Computed values

At the DFT (PBEsol) level, ZnHfO3 (Amm2) shows a calculated density of 5.783 g/cc, a nearest-neighbor distance averaged over all atoms of 1.952 Å, an a-axis length of 3.255 Å, a cell parameter along the b axis of 5.702 Å, a lattice constant c of 9.031 Å and an average of the 4 shortest interatomic distances from the Hf site of 1.938 Å.
According to r²SCAN+D3(BJ), Cd2Al2S2Se3 (P-3m1) has a calculated density of 4.636 g/cc, a nearest-neighbor distance averaged over all atoms of 2.409 Å, an a-axis length of 3.884 Å, a lattice constant c of 15.90 Å and an average of the 6 shortest interatomic distances from the Cd site of 2.729 Å.
According to DFT (PBEsol), CrRh4NiAl2 (P4/mmm) has a calculated density of 9.238 g/cc, a nearest-neighbor distance averaged over all atoms of 2.562 Å, an a-axis length of 4.155 Å, a lattice constant c of 5.999 Å and an average of the 8 shortest interatomic distances from the Al site of 2.562 Å.
At the DFT (PBEsol) level, Pd7Ni (Fm-3m) (↑↓↑↓ spin stacking of (111) planes) shows a calculated density of 11.82 g/cc and a nearest-neighbor distance averaged over all atoms of 2.711 Å.
According to hybrid DFT (HSE06), Mg3Hg4Se7 (R3m) (R3m atomic arrangement with 29% mixed pairs) has a calculated density of 6.020 g/cc, a nearest-neighbor distance averaged over all atoms of 2.619 Å, an a-axis length of 4.311 Å and a lattice constant c of 73.43 Å.
At the DFT (PBEsol) level, CoAl6 (R-3m) (↑↓↑↓ spin stacking of (11-20) planes) shows a calculated density of 3.507 g/cc and a nearest-neighbor distance averaged over all atoms of 2.637 Å.
At the DFT (PBEsol) level, Zr4RhPdP2 (Pm) shows a calculated density of 7.524 g/cc, a nearest-neighbor distance averaged over all atoms of 2.579 Å, an a-axis length of 5.335 Å, a cell parameter along the b axis of 3.745 Å, a lattice constant c of 7.498 Å and an angle β between the conventional lattice vectors a and c of 110.4 degrees.
At the DFT (r2SCAN) level, SrMgO4 (C2) shows a calculated density of 3.976 g/cc, a nearest-neighbor distance averaged over all atoms of 1.769 Å, an a-axis length of 6.529 Å, a cell parameter along the b axis of 3.784 Å, a lattice constant c of 6.673 Å and an angle β between the conventional lattice vectors a and c of 117.0 degrees.
At the DFT (r2SCAN) level, Mg2Zr2Sc (I4/mmm) shows a calculated density of 4.022 g/cc, a nearest-neighbor distance averaged over all atoms of 3.158 Å, an a-axis length of 3.186 Å, a lattice constant c of 22.45 Å and an average of the 12 shortest interatomic distances from the Zr site of 3.194 Å.
According to DFT (r2SCAN), WSi2 (tungsten silicide) (Cmcm) has a calculated density of 9.726 g/cc, a nearest-neighbor distance averaged over all atoms of 2.586 Å, an a-axis length of 3.209 Å, a cell parameter along the b axis of 12.28 Å, a lattice constant c of 4.160 Å and an average of the 10 shortest interatomic distances from the W site of 2.630 Å. Experimentally, WSi2 (tetragonal, I4/mmm) has a density of 9.87 g/cm³ (theoretical density).
According to DFT (r2SCAN), Mo4TaN4 (I4/m) has a calculated density of 10.57 g/cc, a nearest-neighbor distance averaged over all atoms of 2.155 Å, an a-axis length of 6.759 Å, a lattice constant c of 4.271 Å and an average of the 4 shortest interatomic distances from the Ta site of 2.165 Å.
According to DFT (r2SCAN), SrLa2NbO6 (R-3) has a calculated density of 5.989 g/cc, a nearest-neighbor distance averaged over all atoms of 2.159 Å, an a-axis length of 6.162 Å, a lattice constant c of 14.02 Å and an average of the 6 shortest interatomic distances from the Nb site of 2.050 Å.